We ran r2SCAN+rVV10 on an unsupported 8-cation-layer (110) slab cleaved from ferroelectric o-HfO₂ (Pca21) (polar axis [001], NH₃-covered surfaces (1 NH₃/36 Å² each)) (remark: not checked against measurements) and found that its mean bond distance from surface NH₂ to its 2 neighbouring cations is 2.30 angstrom, its average Bader charge on surface NH₂ groups coordinated to 2 metal atoms is -0.62 e, its average bond length d_avg of surface O coordinated to 3 metal atoms is 2.09 angstrom, its average Bader charge of surface O_3c is -1.31 e, its mean cation–OH bond distance for 1-fold coordinated OH at the surface is 1.97 angstrom and its average Bader charge on surface OH species coordinated to 1 metal atom is -0.67 e. We ran r2SCAN+rVV10 on an isolated slab with 8 metal-atom layers built from bulk P21/c ZrO₂ in the (1̄01) orientation (NH₃ uptake: 3 per 35 Å² per face) (remark: not checked against measurements; some molecules are loosely bound and turn easily; sensitive to the arrangement of H) and found that its avg. bond length of NH₂ bound to 2 cations (higher-E_vac face) is 2.32 angstrom, its mean q_Bader of NH₂ bound to 2 cations (face with higher E_vac) is -0.65 e, its mean Bader charge of NH3 bound to no cations (at the face with the higher vacuum level) is 0.01 e, its ⟨d(NH₃–cation)⟩ for NH₃ bound to 1 cation (higher-vacuum-level surface) is 2.39 angstrom, its average net Bader charge of NH₃ with 1 cation neighbor at the higher-vacuum-level surface is 0.06 e and its mean cation–O bond length for 3-coordinate O on the higher-vacuum-level side is 2.11 angstrom. When an isolated slab with 6 metal-atom layers built from bulk P21/c Hf₀.₅Zr₀.₅O₂ in the (001) orientation (Hf and Zr on alternating planes, each surface covered with 1 NH₃ per 27 Å² cell) is calculated with r2SCAN+rVV10 (remark: not checked against measurements; sensitive to the arrangement of H), the average cation–NH₂ bond length for NH₂ coordinated to 2 cations on the lower-vacuum-level face is 2.26 angstrom, the ⟨q_Bader⟩ for NH₂ coordinated by 2 cations on the lower-E_vac surface is -0.58 e, the average bond length of 2-fold coordinated O at the surface with the lower vacuum level is 2.01 angstrom, the mean Bader partial charge of O with cation coordination number 2 at the lower-vacuum-level termination is -1.26 e, the average bond length of 3-fold coordinated O at the surface with the lower vacuum level is 2.12 angstrom and the mean Bader partial charge of O with cation coordination number 3 at the lower-vacuum-level termination is -1.32 e.